Calculated properties

At the PBEsol level, Sn substituting for P in Ga3AlP4 (space group I-42m) (1 in 16) shows a substitution energy E_sub of 2.15 eV.
According to PBEsol, the (0001) surface of NpCl3 (space group P63/m) (10.5 Å film) (remark: doubtful) has a vacuum work function of 4.21 eV.
According to r²SCAN+D3(BJ)-ATM, Ge(Ga) in La5Ru3Ga2 (space group #199) (on 1 of 8 sublattice sites) has a substitution energy E_sub of -0.36 eV.
At the PBEsol level, the (101) surface of Nb5Al3 (space group I4/mcm) (6.8 Å film) shows a vacuum work function of 4.43 eV.
At the WC level, neutral V(Ta) in Ta2W2MoRu5 (space group #10) (pure-element reservoirs, 30-atom supercell) (remark: doubtful: it includes the strain energy of another functional's geometry) shows an E_f of 1.97 eV.
According to r²SCAN+SOC, neutral V(N) (site 2 of 2) in Zr8In2C3N3 (space group #164) (pure-element reservoirs, 48-atom supercell) (remark: doubtful: it includes the strain energy of another functional's geometry) has an E_f of 4.30 eV.
At the HSE06 level, IrRhZnGa (space group #216) shows a Poisson's ratio (Hill) of 0.294.
At the r2SCAN level, Mo(Mg) in cubic magnesium germanide (on 1 of 32 sublattice sites) shows a calculated energy gap between occupied and unoccupied states of 0.000 eV.
At the HSE06 level, Zr5Pb3Se (space group #193) shows a DOS near EF (about ±0.4 eV) of 0.362 states/eV per atom.
According to PBEsol, Ir3Ga2Al (space group #123) has a lowest optical phonon frequency at Γ (imaginary shown as negative) of 72.57 cm⁻¹.
At the RS-DDH level, Cd2Zn2Se3Te (space group #6) shows a calculated max. energy gap near EF of 1.713 eV and a calculated energy gap between occupied and unoccupied states of 1.713 eV.
At the r2SCAN level, Li3AcBi2 (space group #164) shows a me* of 0.29 mₑ.